## gaseous Sn(NH2)3, name: triamidotin
binary-encounter-Bethe (BEB) theory on G0W0 levels//ωB97X-D3(BJ) results
remark: not checked against measurements
electron energy at the ionization cross section maximum: 69 eV

## Sr,Ta-codoped polar orthorhombic Hf$_{0.5}$Zr$_{0.5}$O$_{2}$ (Pca2₁) with 3.12% Sr and 6.25% Ta on the cation sites, zero external stress, one special quasi-random Zr$_{15}$Hf$_{14}$Ta$_{2}$SrO$_{64}$ cell, domain-wall-free switching with interchange of the spacer and polar layers
LDA results
remark: not checked against measurements
energy barrier for polarization reversal: 53.5 meV per formula unit
ΔE between final and initial polarization states, E$_{final}$ − E$_{initial}$, with dopants kept on their original sites: 0.8 meV per formula unit
½ΔP on switching, c-axis component: 56.7 μC/cm2

## NbAl$_{3}$ (I4/mmm, No. 139), dissolved Ni, chemical-potential range limited by precipitation of the pure elements or by vacancies forming spontaneously, without other compounds as competing phases
RPBE on r2SCAN geometries results
remark: the same calculation in r2SCAN missed its lab check
equilibrium activation energy Q for diffusion via Al vacancies in the Nb-rich limit, measured from its lowest-energy site: 3.38 eV
Q (V_Al mechanism, equilibrium, Al-rich, from the most stable site): 4.67 eV

## ZrO$_{2}$/SiO$_{2}$ gate stack on Si(001), interstitial H (charge -1; 2.7 Å into the amorphous SiO2 from the SiO2/ZrO2 interface nearest the channel's upper face; nearest its centre are H at 0.0 Å, Zr at 1.8 Å and O at 2.7 Å) in a stack
PBEsol on HSE06 geometries results
remark: atoms' shifts narrowly missed their lab check; one small model of the interface
defect-induced initial-state O 1s core-level shift for one atom 4.1 Å from the defect center: -0.06 eV
defect-induced initial-state O 1s core-level shift for one atom 4.2 Å from the defect center: -0.06 eV

## α-Ga2O3 (R-3c), Ni on Ga's site, charge -1, 2 unpaired electrons, no free-carrier scattering, 1e20 defects/cm³, averaged over directions
HSE06 (partly with r2SCAN force constants) + T-matrix and Boltzmann transport results
remark: the same calculation in r2SCAN missed its lab check on dopants that give free carriers; the defect's scattering is probably a little low; leaves out scattering by the defect's spin or reorientation
LTC at room temperature with a 20 nm boundary MFP: 5.61 W m⁻¹ K⁻¹
LTC at room temperature with a 100 nm boundary MFP: 8.52 W m⁻¹ K⁻¹
LTC at room temperature with a 1000 nm boundary MFP: 12.3 W m⁻¹ K⁻¹

## gas-phase ligand-exchange reaction NbH$_{2}$Cl$_{3}$ + BH$_{3}$ → NbH$_{3}$Cl$_{2}$ + BH$_{2}$Cl
r2SCAN-D4//ωB97X-D3(BJ) results
remark: not checked against measurements
enthalpy change from reactants to products at 298 K: 36.4 kJ mol⁻¹

## wurtzite GaN, complex of F on the N site and Sc on the Ga site, most favourable atomic arrangement for each defect charge
r²SCAN results
remark: not checked against measurements
V$_{rel}$ (q = +2, E$_{F}$ = VBM): 11.3 Å^3
relaxation volume of the defect with charge +2, electron chemical potential at the CBM: 22.7 Å^3
dE_f/dε_∥ ((001) biaxial strain, tension positive, charge state +2, E$_{F}$ = E$_{VBM}$): -307 meV/%
rate of change of the formation energy with uniaxial-stress tensile strain along [100], q = +2, Fermi energy at the valence band edge, lowest value over orientations: -106 meV/%
strain coefficient of the formation energy (tension positive) for uniaxial loading along [100] with free lateral relaxation, most positive over orientations, charge +2, Fermi level at E$_{V}$: -99 meV/%

## Ag (Fm$\bar{3}$m, No. 225), tensile loading in the [211] direction, uniaxial stress state
r²SCAN results
Young's modulus E in the linear elastic regime: 77 GPa

## the reaction CH2C* → CH2* + C* on Si-terminated tetragonal MoSi2(112)
harmonic transition-state theory on optB88-vdW//rev-vdW-DF2 results
remark: the same calculation in rev-vdW-DF2 missed its lab check on barriers; the surface itself rearranges; the saddle has no imaginary mode on a rigid slab
decadic logarithm of the forward rate coefficient in s⁻¹ at 200 °C: -0.2
decadic logarithm of the forward rate coefficient in s⁻¹ at 300 °C: 2.2
decadic logarithm of the forward rate coefficient in s⁻¹ at 400 °C: 3.8
300 °C reverse rate constant per site at unit coverages, log10(k/s⁻¹): 8.5

## surface reaction MoO$_{2}$Br$_{2}$* + Si* ⟶ MoO$_{2}$Br* + SiBr* over Si-terminated Mo$_{3}$Si(110) with 8.9 nm⁻² of preadsorbed Si, slab area 1.35 × 10⁻¹⁴ cm² per cell
harmonic transition-state theory on r2SCAN+rVV10//rev-vdW-DF2 results
remark: the same calculation in rev-vdW-DF2 missed its lab check on clean surfaces' barriers; the surface itself rearranges; only an estimate, as no saddle converged; may be too fast, as any rise to the separated fragments isn't counted
log10 of the forward rate constant in s⁻¹ at 200 °C, per site at unit coverages: 8.3
log10 of the forward rate constant in s⁻¹ at 300 °C, per site at unit coverages: 9.1
log10 of the forward rate constant in s⁻¹ at 400 °C, per site at unit coverages: 9.6

## pristine TiN (100) facet, N atom (in C3H10NSi; bonded to H and Si, and to Ti of the surface) of the adsorbed product of the step SiMe3(NHSiMe3) → SiMe3* + NHSiMe3*, surface concentration Γ = 0.86 nm⁻²
r2SCAN ΔSCF on r2SCAN+rVV10 geometries results
remark: its lab check passed, but had no case like this; the program warned about the relaxation's electronic state; the product may have lower forms; the hole is probably overscreened in this small cell
N 1s core-level binding energy relative to E$_{F}$ (calibrated against one experimental peak): 397.28 eV
N 1s BE shift from the substrate signal: 0.06 eV
N 1s core-level shift from the substrate line (final-state part only): 1.19 eV

## c-Si, complex of substitutional Ga and Cr at an interstitial site, charge +1, spin 2, about Cs symmetry, nucleus: Cr with 1 Ga at 2.46 Å and 9 Si at 2.52 to 2.82 Å, part of the defect and with the most spin
HSE06 results
net spin within the atom's Voronoi cell: 3.701 electrons
N$_{s}$↑ − N$_{s}$↓ in the atom's PAW sphere: 0.037 electrons
PAW-sphere p spin population of the atom: 0.038 electrons
integrated d spin density inside the atomic PAW sphere: 3.464 electrons

## clean Rh(111) surface, band of the in-plane vibration of H bonded to three Rh (the lower in wavenumber of 2 such; one mode per cell) at the reacting site before the step Br* + H* → HBr (earlier: HBr dissociates at a bond to H), computational cell 1.0 nm² in area
PBEsol results
remark: not checked against measurements
infrared intensity I$_{⊥}$ (per cell, field perpendicular to the surface plane): 0.0 km/mol

## adsorbate-free AlN(10$\bar{1}$0), ordered monolayer of the thiol C7H8S (R-SH → RS* + H*, R = benzyl, H* on a surface anion), coverage 2.59 molecules nm⁻², 2 per surface cell
rev-vdW-DF2 results
remark: this kind of calculation missed its lab check; such tilts were far too large
mean tilt angle θ of the tails relative to the surface normal: 80 °

## AuAl$_{2}$ (Fm$\bar{3}$m, No. 225), vacancy-mediated migration of Rh, occupying the Al lattice site, associated with a missing Al atom
r²SCAN results
net atomic charge of Rh from Bader analysis, lowest-energy state: -1.32 e
magnetic moment of Rh in the lowest-energy state: 0 μB
ΔV$_{rel}$ (ground state): -5.9 Å^3
shortest Rh–Al interatomic distance in the most stable configuration: 2.59 Å
shortest Rh–Au interatomic distance in the most stable configuration: 2.98 Å

## adsorbed HI on tetragonal WSi$_{2}$(112) (Si termination, 4.8 Cl/nm² preadsorbed), slab area 1.24 × 10⁻¹⁴ cm² per cell
optB88-vdW//rev-vdW-DF2 results
remark: the same calculation in rev-vdW-DF2 missed its lab check on clean surfaces; an adsorbed state may be short-lived
change in adsorption energy relative to the clean surface (positive = weaker binding): 0.13 eV